Crystal  Case  Functional  Remark  Stable charge state across the Si0.75Ge0.25 band gap [e]
Si dangling bond (backed by three O) with added SH near the interface of SiO2 on Si0.75Ge0.25(001) strained to Si  3.6 Å into the amorphous SiO2 from interface 2  r2SCAN meta-GGA  one site in one model; shallow levels aren't counted; a lower structure may be missing; its depth differs with its charge  0.00